First-principles data

At the r2SCAN+rVV10 level, monoclinic (P21/c) Hf0.5Zr0.5O2 with Al on 6.25% of the cation sites, Ga on 6.25% of the cation sites and compensating vacancies on 3.12% of the O sites (stress-free, one quasi-random Hf14Zr14Al2Ga2O62 cell) shows a mean static dielectric constant at fixed strain of 17.8, a minimum principal static dielectric constant (clamped, constant strain) of 15.5, an intermediate principal static κ at fixed strain of 18.1 and a largest principal static dielectric constant at fixed strain of 19.6.
At the LDA level, m-phase Hf0.25Zr0.75O2 (P21/c) with a germanium content of 3.12% of all cations (stress-free, one quasi-random Zr24Hf7GeO64 cell) shows a mean static dielectric constant at fixed strain of 19.0, a minimum principal static dielectric constant (clamped, constant strain) of 15.7, an intermediate principal static κ at fixed strain of 19.6 and a largest principal static dielectric constant at fixed strain of 21.7.
At the r2SCAN+rVV10 level, gadolinium-doped Hf0.5Zr0.5O2 in the polar Pca2_1 phase, Gd on 6.25% of cation sites with compensating V_O on 1.56% of O sites (stress-free, one quasi-random Hf15Zr15Gd2O63 cell) shows a mean static dielectric constant at fixed strain of 23.1, an ε_11^S (static, a = long axis) of 20.0, an ε_22^S (static) of 24.3 and a static dielectric constant parallel to the polarization axis c at constant strain of 24.9.
According to PBEsol, the monoclinic P21/c phase of ZrO2 with 3.12% of the O atoms removed for charge compensation and 12.5% of the cations replaced by Al, layer by layer, in adjacent cation planes normal to the b axis of the ferroelectric phase (stress-free, Zr28Al4O62 cell) has a mean static dielectric constant at fixed strain of 19.0, a minimum principal static dielectric constant (clamped, constant strain) of 16.7, an intermediate principal static κ at fixed strain of 19.5 and a largest principal static dielectric constant at fixed strain of 20.8.
According to r²SCAN, monoclinic (P21/c) HfO2 with Mg on 3.12% of the cation sites and compensating vacancies on 1.56% of the O sites (clamped to the polar phase's (111) plane at -1% biaxial strain, in its own lowest orientation, one quasi-random Hf31MgO63 cell) (remark: not checked against measurements; the monoclinic phase is strongly distorted) has a mean static dielectric constant at fixed strain of 22.1, a static permittivity normal to the film at fixed strain, with its long axis at about 55° to the film's normal, its twofold axis at about 55° to the film's normal and the normal within its acute angle of 19.7, a mean optical dielectric constant of 4.47, a minimum principal static dielectric constant (clamped, constant strain) of 15.0, an intermediate principal static κ at fixed strain of 21.0 and a largest principal static dielectric constant at fixed strain of 30.3.
According to LDA, tetragonal (P42/nmc) HfO2 doped with Si on 6.25% of the cation sites, plus uncompensated vacancies on 3.12% of the O sites (stress-free, one quasi-random Hf30Si2O62 cell) (remark: the same calculation in r2SCAN+rVV10 missed its lab check; the tetragonal cell is distorted, and is tetragonal only on average; the cell is held, and may deform if free; functionals disagree widely) has a mean static dielectric constant at fixed strain of 41.9, a minimum principal static dielectric constant (clamped, constant strain) of 20.5, an intermediate principal static κ at fixed strain of 46.9 and a largest principal static dielectric constant at fixed strain of 58.4.
According to r2SCAN+rVV10 with PBEsol's Born charges and ε∞, rutile TiO2 ((110) film clamped to the lattice of SnO2, space group Ima2, the ideal rutile cell's axes a ≤ b, single domain at 0 K and fixed strain) (remark: this method missed its lab check; the cell is polar, so this may be a frozen ferroelectric's response; undoped rutile TiO2 comes out much too soft) has an isotropic average of the static dielectric tensor of 83.9, a through-thickness static relative permittivity of 43.8, a static dielectric constant along a of 81.6, a static permittivity in the b direction of 81.6 and a static permittivity parallel to the c axis of 88.5.
According to HSE06, tetragonal P42/nmc HfO2 with N occupying 9.38% of anion sites and compensating V_O on 4.69% of O sites (stress-free, Hf32O55N6 cell) (remark: the same calculation in r2SCAN+rVV10 missed its lab check; the tetragonal cell is distorted, and is tetragonal only on average; the cell is held, and may deform if free; functionals disagree widely) has a mean static dielectric constant at fixed strain of 31.7, a minimum principal static dielectric constant (clamped, constant strain) of 22.0, an intermediate principal static κ at fixed strain of 29.0 and a largest principal static dielectric constant at fixed strain of 43.9.
At the r²SCAN level, magnesium-doped ZrO2 in the polar Pca2_1 phase, Mg on 3.12% of cation sites with compensating V_O on 1.56% of O sites ((111) film at +3% biaxial strain, one quasi-random Zr31MgO63 cell) (remark: not checked against measurements; the polar phase is strongly distorted) shows a mean static dielectric constant at fixed strain of 33.1, a through-thickness static dielectric constant at fixed strain of 33.0, a mean optical dielectric constant of 4.92, an ε_11^S (static, a = long axis) of 22.1, an ε_22^S (static) of 36.2 and a static dielectric constant parallel to the polarization axis c at constant strain of 41.0.
At the HSE06 level, Hf0.5Zr0.5O2, tetragonal, S.G. P42/nmc, cation sites 3.12% Ge and 3.12% Ti (stress-free, one quasi-random Hf15Zr15GeTiO64 cell) (remark: the same calculation in r2SCAN+rVV10 missed its lab check; the tetragonal cell is distorted, and is tetragonal only on average; the cell is held, and may deform if free) shows a mean static dielectric constant at fixed strain of 45.8, a minimum principal static dielectric constant (clamped, constant strain) of 19.2, an intermediate principal static κ at fixed strain of 54.7 and a largest principal static dielectric constant at fixed strain of 63.4.
At the HSE06 level, dual cation-doped m-Hf0.5Zr0.5O2 (P21/c) with Y on 6.25% and Ge on 3.12% of cation sites and charge-compensating vacancies on 1.56% of O sites (stress-free, one quasi-random Zr15Hf14Y2GeO63 cell) shows a mean static dielectric constant at fixed strain of 18.0, a minimum principal static dielectric constant (clamped, constant strain) of 15.5, an intermediate principal static κ at fixed strain of 18.5 and a largest principal static dielectric constant at fixed strain of 20.0.
At the r²SCAN level, tetragonal (P42/nmc) Hf0.5Zr0.5O2 (clamped to the polar phase's (001) plane at -1% biaxial strain, in its own lowest orientation, one quasi-random Hf16Zr16O64 cell) (remark: the same calculation in r2SCAN+rVV10 missed its lab check) shows a mean static dielectric constant at fixed strain of 60.5, an out-of-plane static dielectric constant (constant strain, c axis in plane) of 88.5, a minimum principal static dielectric constant (clamped, constant strain) of 17.4, an intermediate principal static κ at fixed strain of 75.6 and a largest principal static dielectric constant at fixed strain of 88.6.
At the HSE06 level, tetragonal (P42/nmc) HfO2 co-doped with Gd on 12.5% and Ce on 6.25% of the cation sites, with compensating vacancies on 3.12% of the O sites (stress-free, one quasi-random Hf26Gd4Ce2O62 cell) (remark: the same calculation in r2SCAN+rVV10 missed its lab check; the tetragonal cell is distorted, and is tetragonal only on average) shows a mean static dielectric constant at fixed strain of 29.0, a minimum principal static dielectric constant (clamped, constant strain) of 24.7, an intermediate principal static κ at fixed strain of 26.6 and a largest principal static dielectric constant at fixed strain of 35.8.
According to r2SCAN+rVV10, HfO2 in the polar orthorhombic Pca2_1 phase ((101) film at 0% biaxial strain) (remark: not checked against measurements) has a mean static dielectric constant at fixed strain of 20.9, a through-thickness static dielectric constant at fixed strain of 20.0, a mean optical dielectric constant of 4.73, an ε_11^S (static, a = long axis) of 18.7, an ε_22^S (static) of 22.8 and a static dielectric constant parallel to the polarization axis c at constant strain of 21.3.
According to LDA, Ba-substituted perovskite SrTiO3 (7 Ba on Sr sites per 8 formula units) (one quasi-random cell, stress-free, space group R3m, pseudocubic axes a ≤ b ≤ c, single domain at 0 K and fixed strain) (remark: the same calculation in r2SCAN+rVV10 missed its lab check; the cell is polar, so this may be a frozen ferroelectric's response; omits the quantum motion that keeps real SrTiO3 non-polar) has an isotropic average of the static dielectric tensor of 112, a static dielectric constant along a of 112, a static permittivity in the b direction of 112 and a static permittivity parallel to the c axis of 112.
According to r2SCAN+rVV10, m-phase ZrO2 (P21/c) with a titanium content of 12.5% of all cations (clamped to the polar phase's (111) plane at -2% biaxial strain, in its own lowest orientation, one quasi-random Zr28Ti4O64 cell) (remark: not checked against measurements; the monoclinic phase is strongly distorted) has a mean static dielectric constant at fixed strain of 27.6, a static permittivity normal to the film at fixed strain, with its long axis at about 55° to the film's normal, its twofold axis at about 55° to the film's normal and the normal within its acute angle of 25.6, a mean optical dielectric constant of 5.06, a minimum principal static dielectric constant (clamped, constant strain) of 17.5, an intermediate principal static κ at fixed strain of 28.7 and a largest principal static dielectric constant at fixed strain of 36.6.